Computed values

Task: estimate the PET-OMAD-S (machine-learned potential) result for InRh2Ti (Fm-3m).
Answer: volume per atom 15 Å3/atom

Q: What does PET-OMAD-S (machine-learned potential) give for IrRu (P4/mmm)?
A: The volume per atom is 14 Å3/atom.

Q: What does LDA give for CaNi2Si2 (I4/mmm)?
A: The volume per atom is 14 Å3/atom.

Q: What does PET-OMat-S (machine-learned potential) give for elpasolite NaCs2SbCl6?
A: The volume per atom is 33 Å3/atom.